r²SCAN+U+rVV10 gives Cs3Cr2I9 (P63/mmc, #194) a ΔEf of -1.1 eV/atom. Experiment gives WOBr4 (I4) a formation enthalpy of -548 kJ/mol (tetragonal). r²SCAN+rVV10 gives WOBr4 (I4) a ΔEf of -1.0 eV/atom. r2SCAN gives CaZrPd6 (P4/mmm, #123) a ΔEf of -0.7 eV/atom. r²SCAN+rVV10 predicts that CsCeTeCl2 (Cmcm, #63) has a ΔEf of -2.2 eV/atom. r²SCAN+rVV10 gives Na2TlSbS4 (P-421c, #114) a ΔEf of -0.8 eV/atom. r²SCAN+rVV10 predicts that RbLuTe4 (P4/nbm, #125) has a ΔEf of -1.0 eV/atom. r2SCAN predicts that Hf4RuCu (P4/mmm, #123) has a ΔEf of -0.3 eV/atom. r2SCAN predicts that Au8AlSn2 (C2/m, #12) has a ΔEf of -0.1 eV/atom. Measurements on PdTe2 (P-3m1) find a formation enthalpy of -75.75 kJ/mol, or -0.2617 eV/atom (298.15 K, solution calorimetry). r²SCAN+rVV10 gives palladium ditelluride (Pnnm, #58) a ΔEf of -0.3 eV/atom. r2SCAN gives Ca2MnRh2 (C2/c) a ΔEf of -0.4 eV/atom. r2SCAN gives PdAu3Bi4 (Pmm2) a ΔEf of -0.1 eV/atom. r²SCAN+rVV10 predicts that TaSe5 (Cmcm, #63) has a ΔEf of -0.4 eV/atom. r²SCAN+U gives K2NiP2O6 (R-3m) a ΔEf of -2.2 eV/atom. r2SCAN predicts that Ba2Ag7In12 (P-6, #174) has a ΔEf of -0.2 eV/atom. r²SCAN+rVV10 gives K3Pb2PaS6 (C2/m, #12) a ΔEf of -1.4 eV/atom. r2SCAN gives Ca7Pd2Au2 (Imm2) a ΔEf of -0.6 eV/atom. r2SCAN predicts that Ca2Rh2Sn (P4/mbm) has a ΔEf of -0.6 eV/atom. r2SCAN predicts that Lu3Ru (Pnma, #62) has a ΔEf of -0.4 eV/atom. r2SCAN gives LaCrSi (Pnma, #62) a ΔEf of -0.5 eV/atom. r2SCAN gives Dy4Ni2InGe4 (C2/m, #12) a ΔEf of -0.9 eV/atom. r2SCAN predicts that Mn2IrPt9 (P4/mmm) has a ΔEf of -0.3 eV/atom. r²SCAN+rVV10 predicts that Tl2AgSn3S8 (R3m) has a ΔEf of -0.4 eV/atom. r2SCAN predicts that HfTiNb (C2/m) has a ΔEf of 0.1 eV/atom. r2SCAN predicts that AgCu2VSe4 (P-42m) has a ΔEf of -0.5 eV/atom.